Simulation summary

Q: What does rev-vdW-DF2 give for Al(C2H5)3* dissociation into Al(C2H5)2* and C2H5* on the Al/Ni-terminated NiAl(110) surface (remark: this method puts whole depositions too far uphill)?
A: The reaction energy relative to isolated adsorbed species, without coadsorbate interactions is -0.11 eV.

Task: estimate the r²SCAN-D4//ωB97X-D3(BJ) result for the gas-phase ion-pair formation e⁻ + SnHMe2 → SnMe2⁺ + H⁻ + e⁻ (remark: not checked against measurements).
Answer: thermochemical threshold at 0 K 8.92 eV

Task: estimate the LAK result for LaPd3S4 (space group No. 223) (r2SCAN structure).
Answer: ρ₀λ figure of merit in the constant-mean-free-path approximation 29.4 ×10⁻¹⁶ Ω m²

Task: estimate the rev-vdW-DF2 result for Ru(C2H5)Cp(CO)2 adsorbed on Ru(0001) precovered with 1.3 (Cp) per nm² (1.59 nm² cell) (remark: this method missed its lab check on clean surfaces).
Answer: adsorption energy E_ads (negative = bound) -2.74 eV and shift in adsorption energy vs. the clean surface (positive if weaker) 0.07 eV

Task: estimate the PBEsol result for Al3Ir as a non-crystalline solid (melt-quenched) (remark: a learned potential made the glass).
Answer: minimum Ir–Ir interatomic distance 2.80 Å, shortest Ir–Al nearest-neighbor distance 2.36 Å and minimum Al–Al interatomic distance 2.48 Å

Task: estimate the transition-state theory on optB88-vdW//r²SCAN+rVV10 result for the reaction [C4H9S]* + RuO4 → [C4H9S]ORuO3* at a full inhibitor layer of butanethiol (bound by BuSH → C4H9S* + ½ H2; 5.6 per nm²) on clean (100)-oriented TiN surface (1.78 nm² cell, gas at 10 Pa) (remark: not checked against measurements; from a constrained structure, not a true saddle; other bonds change too; the reference layer relaxed to a lower form; the top may be a constrained point on the way into the layer; with estimated vibrations).
Answer: lg(k_rev/s⁻¹), T = 250 °C -13.6

Q: What does transition-state theory on HSE06-D3(BJ)//r²SCAN+rVV10 give for the ligand transfer F* + Hacac → acac* + HF, which hands acac to a top Al atom (originally bonded to 6 F) on α-AlF3(01-12) at its sixfold site (1.92 nm² cell) (remark: r2SCAN+rVV10 missed its lab check on barriers; a lower path may exist; the barrier may be largely the molecule's release from another site)?
A: The log10 of the rate coefficient in s⁻¹ for crossing the activation barrier from the adsorbed state, 150 °C is -12.5, the log10 of the rate coefficient in s⁻¹ for crossing the activation barrier from the adsorbed state, 250 °C is -7.7 and the log10 of the rate coefficient in s⁻¹ for crossing the activation barrier from the adsorbed state, 350 °C is -4.4.

Q: What does r²SCAN-D4//ωB97X-D3(BJ) give for the reaction CFBr2(g) + e⁻ → CBr2⁺(g) + F⁻(g) + e⁻ (remark: not checked against measurements)?
A: The thermochemical threshold at 0 K is 9.70 eV.

Task: estimate the RPBE//rev-vdW-DF2 result for γ2-CoZn13 (remark: not checked against measurements).
Answer: temperature-dependent free energy of formation evaluated at 200 °C in the harmonic approximation -0.037 eV atom⁻¹, temperature-dependent free energy of formation evaluated at 300 °C in the harmonic approximation -0.035 eV atom⁻¹ and temperature-dependent free energy of formation evaluated at 400 °C in the harmonic approximation -0.033 eV atom⁻¹

Q: What does optB86b-vdW give for a parallel bilayer of HfS2 on H-MoTe2 in AbA CaB stacking (sites lettered from the bottom, anions in capitals, strained to a common lattice) (remark: not checked against measurements; rough, as the gap is nearly or fully closed; sensitive to the choice of valence shells)?
A: The energy difference ΔE with respect to the AbA BcA stacking order is 31.18 meV per unit cell and the van der Waals gap (distance between facing atomic planes) is 3.325 Å.

Q: What does rev-vdW-DF2 give for the reaction Mo(Cp)* + O* → Mo* + cyclo[CH(O)CHCHCHCH]* on Mo(110) (remark: this method missed its lab check; the saddle has no imaginary mode on a rigid slab; the saddle is only one stage's, and another may be higher; a lower path, on which other bonds change too, may exist; the barrier may be far too high, as the path may not begin at the reactant's lowest pose; DFT didn't follow the whole path)?
A: The reaction barrier referenced to the separately adsorbed reactants is 2.26 eV.

Q: What does ωB97M-V//ωB97X-D3(BJ) give for the gas-phase dissociative ionization e⁻ + iPr → CH3CH + CH3⁺ + 2 e⁻ (parent molecule: isopropyl radical) (remark: not checked against measurements; a ground state's spin is unsure)?
A: The thermochemical threshold at 0 K is 13.96 eV.

Task: estimate the transition-state theory on HSE06-D3(BJ)//r²SCAN+rVV10 result for tetrakis(dimethylamido)hafnium adsorbed on a full inhibitor layer of trimethoxy(phenyl)silane (bound by SiPh(OMe)3 + H* → SiC8H11O2* + CH4O; 2.1 per nm²) on a-SiO2 with a surface OH coverage of 4.1 per nm² (1.45 nm² cell) (remark: not checked against measurements; one patch of a glass that a learned potential made; the slab has a lower form; with estimated vibrations).
Answer: activation energy for molecular desorption from the Arrhenius equation at 250 °C 0.79 eV, log10[k_des,mol (s⁻¹)] at 150 °C 9.7, log10[k_des,mol (s⁻¹)] at 250 °C 11.5 and log10[k_des,mol (s⁻¹)] at 350 °C 12.7

Task: estimate the CCSD(T)//ωB97X-D3(BJ) result for H atom elimination from SnHBr3 upon gas-phase electron capture to leave the SnBr3⁻ anion (remark: not checked against measurements).
Answer: thermochemical threshold at 0 K -1.20 eV

Q: What does r2SCAN give for a Zn atom (with a share of the trapped electrons; neighbours O at 1.92, 2.09 and 2.11 Å; nearest metal Ga at 2.44 Å; 1.77 Å from the defect) at an O vacancy (charge 0; the missing O was bonded to 1 Ga and 2 Zn; nearest metals Ga at 1.4 Å, Zn at 1.8 Å, Zn at 1.9 Å, Ga at 2.9 Å and Ga at 3.0 Å) in amorphous InGaZnO4 (cooled at 3 K/ps) (remark: not checked against measurements; a learned potential made the glass; with the core hole its sign may differ)?
A: The initial-state ΔBE(Zn 1s) vs. the Zn mean in the defect-free film is 0.70 eV and the initial-state chemical shift of the Zn 1s XPS binding energy from the same atom's defect-free value is 0.65 eV.

Task: estimate the r²SCAN+rVV10 result for the band of the Si-H stretch of SiH bonded to Ge (one mode per cell) at the reacting site after the step SiH2Cl* → SiH* + HCl(g) (at two bonded surface atoms (Ge-SiH2Cl and Ge-H)) on otherwise H-covered Si(110) (1.3 nm² cell) (remark: not checked against measurements; this method's intensities are noisy on Si and Ge, and weak ones by twofold or more; the product may have lower forms).
Answer: surface-normal component of the infrared intensity per cell 5.1 km/mol

Task: estimate the r²SCAN+rVV10//rev-vdW-DF2 result for RuI2 adsorbed on Ru/Si-terminated CsCl-type RuSi(110) (remark: the same calculation in rev-vdW-DF2 missed its lab check).
Answer: formation energy w.r.t. Ru(s) + HI(g) + H2(g) -2.50 eV

Task: estimate the scalar-relativistic r²SCAN result for a pair of neutral He and Al atoms in vacuum (lowest electronic state found).
Answer: HOMO energy at 1.2 Å -3.73 eV, HOMO energy at 1.3 Å -3.64 eV, HOMO energy at 1.4 Å -3.55 eV, HOMO energy at 1.5 Å -3.48 eV, HOMO energy at 1.6 Å -3.41 eV and HOMO energy at 1.8 Å -3.33 eV

Q: What does a collision-limit estimate on ωB97M(2)//PBE0-D3(BJ) give for the gas-phase reaction ZrI(OMe)3 → ZrI(OMe)2 + OMe (remark: not checked against measurements)?
A: The common logarithm of an upper bound on the high-pressure-limit rate constant in s⁻¹ at 200 °C is -33.3, the common logarithm of an upper bound on the high-pressure-limit rate constant in s⁻¹ at 300 °C is -24.0 and the common logarithm of an upper bound on the high-pressure-limit rate constant in s⁻¹ at 400 °C is -17.5.

Q: What does PBE0-D3(BJ)//ωB97X-D3(BJ) give for the gas-phase dissociation GeMe3(NHtBu) → GeMe2(NHtBu) + CH3 (remark: not checked against measurements)?
A: The bond dissociation energy D_0 is 3.19 eV.

Q: What does r²SCAN+rVV10 give for the reaction Mg-O + H2O → Mg-OH + H-O of one molecule with one Mg-O bond in MgSiO3 with an amorphous structure (at one 1.97 Å bond picked for a low transition state and for a low product, with the attacked Mg bonded to 4 O, and the leaving O to 1 Si and 2 Mg at angles of 91° and 141° to the bond) (remark: a learned potential made the glass; the attacked bond doesn't fully break; a higher saddle may lie on the way)?
A: The computed Eg(Γ) at the transition state is 4.74 eV.

Task: estimate the HSE06 on r²SCAN geometries result for an O atom (bonded to 4 In; 2.67 Å from the defect) at an O vacancy holding one H (charge +1; as H on metal; the missing O was bonded to 1 In and 3 Zn; nearest metals In at 2.0 Å, Zn at 2.1 Å, Zn at 2.2 Å, Zn at 2.7 Å and Zn at 3.2 Å) in amorphous In-Ga-Zn oxide (In:Ga:Zn = 3:1:1) (remark: such values missed their lab check; a learned potential made the glass).
Answer: ¹⁷O quadrupole coupling constant (C_Q) 3.18 MHz

Task: estimate the PW6B95-D3(BJ)//ωB97X-D3(BJ) result for the gas-phase reaction Al(CH3)3 + cyclo[NHSiH2NHSiH2] → Al(NHSiH2NHSiH2CH3)(CH3)2 (second reactant: a molecular model of a silazane ring of two Si; surface modeled: silicon nitride) (remark: not checked against measurements; a structure keeps a stray imaginary mode).
Answer: activation enthalpy at 298 K relative to the separated reactants on the singlet surface -36.3 kJ/mol

Q: What does LC-ωPBE-D3(BJ)/SMD//B3LYP-D4 give for H2SO4 attack on cluster-modeled low-k organosilicate (Si(CH3)3-OSiH3) in water with Si-O bond rupture (3 further explicit waters, etchant at 1 mol/L, its parts already together, direct path with no adduct) (remark: this method missed its lab check)?
A: The Δ‡G at 25 °C (greatest increase from the reactants or any preceding local minimum) is 92.8 kJ/mol and the lg(k/s⁻¹) per bond from Eyring theory at 25 °C and c(preassociated etchant) = 1 mol/L is -3.5.